Simulation summary

| Compound | Symmetry | Case | Theory | Volume [Å³ per atom] |
|---|---|---|---|---|
| Sr₂ScO₃Cl | P4/nmm | +3% uniaxial strain along [110] | DFT-r2SCAN | 17 |
| Ca₃YLu₂Rh₆ | Cmmm | - | PET-OMAD-S (machine-learned potential) | 19 |
| Ba3LaO4 | C2/m | -3% biaxial strain in the (001) plane | DFT-PBEsol | 19 |
| Ti₃ZnC | P6₃/mmc | - | r²SCAN+D3(BJ)-ATM | 14 |